Computed values

Formula  Space group  System  Functional  Remark  Total magnetic moment per atom [μB/atom]  measured
Co(110) surface  Fm-3m  6.1 Å film  DFT (PBE)  -  1.7  -
NiCu  C2/m  -  vdW-DF-C09  -  0.0  -
Ni  Fm-3m  -  r2SCAN+rVV10  -  0.7  saturation moment per atom 0.605 μB
BaSrTiMnO6  Pmmm  -  DFT (PBE)  -  0.3  -
CuSiO3  Cm  -  PBE+D3  -  0.1  -
MnB  -  thin film exposing the (001) face, about 8 Å thick, with Co for the outermost Mn  DFT (PBE)  -  0.7  -
ScLa2FeO6  R-3  -  PBE+U  not the ground state  0.5  -
CrAu4(110) surface  I4/m  13.8 Å film  DFT-LDA  -  0.8  -